{"compound": "Zr3S", "space_group": "Cmcm", "method": "DFT-r2SCAN", "atomic volume [Å³/atom]": 19.6}